Q: What does r2SCAN give for a Ga atom (bonded to 4 O at 1.79 to 1.94 Å) in a-InGaZnO (In:Ga:Zn = 3:2:1) (quenched structure 2, no defects) (remark: such values missed their lab check; a learned potential made the glass)?
A: The ⁷¹Ga C_Q is 23.5 MHz and the electric-field-gradient (EFG) asymmetry η is 0.32.